Simulation summary

tetragonal Sr-Y-Rh compound SrY4Rh5 (P4/mmm) by r2SCAN -> abs. cross section per particle volume (small sphere in water, 400–700 nm) 25 μm²/μm³, abs. cross section per particle volume (small sphere in water, 700–1350 nm) 6.4 μm²/μm³